Q: What does r2SCAN (VASP, relaxed, arrangements: 3, spin orbit: False) give for Ge hopping along Si¹⁺-Ge(for Si²⁺)-O at a Si(110)/SiO2 interface, model D (entry 71: Si-Si 2.49 Å, Si-O-Si 163°)?
A: The formation energy relative to the atom in crystalline Si is 3.25 eV and the energy change in the hop is -1.54 eV.